{"formula": "Mg diffusion along the Σ5(210)[001] symmetric tilt GB in bcc Mo", "xc": "DFT (PBEsol)", "remark": "the same calculation in r2SCAN missed its lab check", "segregation energy from its most stable site in bulk Mo (negative if bound) [eV]": -0.53}